{"compound": "trigonal Zn2AgAu2Sr(10-10)", "space_group": "P-3m1", "system": "15.4 Å thick film", "method": "MS-B86bl", "workfunction [eV]": 3.96}
{"compound": "rhombohedral Zn7Hf6(10-11)", "space_group": "R-3m", "system": "13.3 Å thick film", "method": "r2SCAN+rVV10", "workfunction [eV]": 3.83}